We ran r2SCAN+rVV10 on one N2 molecule in compacted amorphous SiO₂ (most stable site in a single supercell, center 2.83 Å from the nearest unperturbed host atom, shortest guest–host distance d(N–O) = 2.70 Å, static) (remark: the glass is a bond-switching model) and found that its harmonic wavenumber of the guest with the glass held still (highest mode) is 2490 cm-1, its harmonic wavenumber of the guest with the glass held still (2nd highest mode) is 210 cm-1, its harmonic wavenumber of the guest with the glass held still (3rd highest mode) is 190 cm-1, its harmonic wavenumber of the guest with the glass held still (4th highest mode) is 130 cm-1, its harmonic wavenumber of the guest with the glass held still (5th highest mode) is 100 cm-1 and its harmonic wavenumber of the guest with the glass held still (6th highest mode) is 70 cm-1.